First-principles data

[revPBE+D3(BJ)] ordered AlP₀.₂₅As₀.₇₅ (space group Cm, No. 8), neutral As vacancy defect (site 4 of 4), supercell size: 32 atoms: calculated occupied-unoccupied gap = 0.000 eV